| compound | case | method | remark | shortest lattice parameter of the pseudocubic cell [Å] | middle pseudocubic lattice parameter [Å] | longest edge of the pseudocubic cell [Å] |
|---|---|---|---|---|---|---|
| monoclinic Hf$_{0.5}$Zr$_{0.5}$O$_2$ of space group P21/c doped with Ga (6.25% of cation sites) and Sc (6.25% of cation sites), compensated by vacancies on 3.12% of O sites | stress-free, one quasi-random Hf14Zr14Ga2Sc2O62 cell | DFT (PBEsol) | not checked against measurements | 5.097 | 5.166 | 5.271 |
| antipolar orthorhombic (Pbca) ZrO2 with Ni on 3.12% of the cation sites and compensating vacancies on 1.56% of the O sites | stress-free, one quasi-random Zr31NiO63 cell | DFT (r2SCAN) | not checked against measurements | 5.042 | 5.110 | 5.263 |
| Y-Nb co-doped Pbcn HfO$_2$ (12.5 cat.% Y, 12.5 cat.% Nb) | stress-free, one quasi-random Hf24Y4Nb4O64 cell | DFT (PBEsol) | not checked against measurements | 4.937 | 5.209 | 5.713 |
| monoclinic HfO$_2$ of space group P21/c doped with Y (12.5% of cation sites) and Ce (6.25% of cation sites), compensated by vacancies on 3.12% of O sites | stress-free, one quasi-random Hf26Y4Ce2O62 cell | DFT-LDA | - | 5.141 | 5.158 | 5.293 |
| non-polar orthorhombic (Pbcn) HfO2 with Ca on 3.12% of the cation sites and compensating vacancies on 1.56% of the O sites | clamped to the polar phase's (001) plane at -2% biaxial strain, in its own lowest orientation, one quasi-random Hf31CaO63 cell | DFT (r2SCAN) | not checked against measurements | 4.933 | 5.146 | 5.743 |
| tetragonal (P42/nmc) Hf0.5Zr0.5O2 with Y on 12.5% of the cation sites and compensating vacancies on 3.12% of the O sites | clamped to the polar phase's (001) plane at 0% biaxial strain, in its own lowest orientation, one quasi-random Hf14Zr14Y4O62 cell | DFT (PBEsol) | not checked against measurements; the tetragonal cell is distorted, and is tetragonal only on average | 5.073 | 5.104 | 5.245 |
| tetragonal (P42/nmc) HfO$_2$ doped with 6.25 at.% Si (cation basis) | clamped to the polar phase's (111) plane at -2% biaxial strain, in its own lowest orientation, one quasi-random Hf30Si2O64 cell | DFT (r2SCAN) | not checked against measurements; the tetragonal cell is distorted, and is tetragonal only on average | 5.045 | 5.100 | 5.240 |
| P21/c monoclinic phase of HfO$_2$ with Mg dopants at 6.25% of cation sites and charge-neutralizing O vacancies at 3.12% of sites | clamped to the polar phase's (111) plane at +2% biaxial strain, in its own lowest orientation, one quasi-random Hf30Mg2O62 cell | DFT (r2SCAN) | not checked against measurements | 4.959 | 5.136 | 5.279 |